CuZr2Si2 (C2/m, monoclinic), (001) surface plane, slab: large
functional: RPBE
RPBE-calculated fluorine adsorption energy ΔE_F*: -1.177 eV

Zn31CaO16Se16 (C2, monoclinic), (210) surface plane
functional: r²SCAN
specific surface energy: 0.55 J/m2

Ir5HfMg2B2 (P4/mbm, tetragonal)
functional: GGA-PBEsol
calculated density: 14.64 g/cm³
density of states at the Fermi energy: 0.22 per eV per atom

VNb9O25 (I-4, tetragonal), Bi at the vanadium position
functional: the study of a defect (r2SCAN, against HSE06's band edges)
E_form (mid-gap Fermi level, growth conditions favoring the defect): 3.13 eV

TaSnS2 (P6_3/mmc, hexagonal)
functional: r²SCAN
heat of formation: -0.94 eV/atom

VCoB3 (Cmcm)
functional: r2SCAN+rVV10
bulk modulus: 310 GPa

Pb8HfZr4Ti3O24 (I4mm)
functional: r2SCANh
net magnetic moment μ: 0.00 μB/atom

Ta2Bi4O11 (P-1, triclinic)
functional: r²SCAN
shear modulus μ: 48 GPa
Young's modulus: 122 GPa

ZnCd2S3 (Imm2, orthorhombic), Sb at the S position
functional: the study of a defect (r2SCAN, against HSE06's band edges, with one trapped carrier's self-interaction removed)
E_form (mid-gap Fermi level, growth conditions favoring the defect): 1.48 eV

FeAl31Bi16Sb16 (C2)
functional: r2SCAN+rVV10
net magnetic moment μ: 0.00 μB/atom

Nd2SbO2 (I4/mmm)
functional: r²SCAN
calculated density: 6.71 g/cm³
formation energy with respect to competing phases: -34 meV/atom
density of states at the Fermi energy: 0.15 per eV per atom

GaMg2AgTe4 (I-42m, tetragonal)
functional: r²SCAN
calculated density: 4.74 g/cm³
formation energy with respect to competing phases: 14 meV/atom
cohesive energy per atom: 2.96 eV/atom

ordered Sn0.5Ge0.5O2 (Cmmm, orthorhombic)
functional: the study of doping limits (r2SCAN, against HSE06's band edges)
n-type doping limit (E_CBM − EF): -1.84 eV
p-type dopability limit above the valence band edge: 0.90 eV
lower of the n-type and p-type doping limits: -1.84 eV

Sn2InRh2 (Pmmn, orthorhombic), no spin
functional: r²SCAN
heat of formation: -0.43 eV/atom

SnIn2MgAs4 (I-42m, tetragonal)
functional: r2SCAN+rVV10
shear modulus μ: 26 GPa
Young's modulus: 69 GPa

Ba3Fe2O6 (I4/mmm), (001) surface
functional: r²SCAN
E_vac − E_VBM: 3.27 eV

ordered MgTe0.25Se0.75 (R3m, rhombohedral)
functional: r2SCAN+rVV10
net magnetic moment μ: 0.00 μB/atom

zinc blende BN, Mn at the B position
functional: r2SCAN, against HSE06's band edges
donor level below the CBM: 3.46 eV
acceptor level above the VBM: 3.47 eV
ionization energy of the deepest defect level, measured from the nearer band edge: 2.34 eV

BeCdS2 (I-42d, tetragonal)
functional: r²SCAN
calculated density: 4.04 g/cm³
formation energy with respect to competing phases: 36 meV/atom
cohesive energy per atom: 3.67 eV/atom

MnMoN2 (Pbcm)
functional: r²SCAN
largest atomic magnetic moment: 3.81 Bohr magnetons
magnetization: 0.00 T
energy by which FM order is favored over the best competing order: -307 meV per magnetic atom

Mo4N3 (Imm2, orthorhombic), O in an interstitial position
functional: r²SCAN
change in total magnetic moment of the cell on adding one O atom: 0.00 Bohr magnetons

Ru2BiO6 (P-31m, trigonal)
functional: HSE
calculated E_gap: 0.63 eV

UCa4K2Si4O16 (P-1, triclinic)
functional: r²SCAN
shear modulus μ: 39 GPa
Young's modulus: 99 GPa

BiCu3S4 (Pmn21)
functional: r²SCAN
bulk modulus: 74 GPa